| Formula | Space group | Case | Method | V/N [Å^3/atom] |
|---|---|---|---|---|
| HfZrSe₄ (hafnium zirconium selenide) | P4̄m2 | - | PET-MAD-S 1.6 (machine-learned potential) | 24.2 |
| Mn-Fe-Ni compound MnFe₃Ni₄ | P2/m | under biaxial strain of +0.75% in the (001) plane | CHGNet 0.3.0 (machine-learned potential) | 11.4 |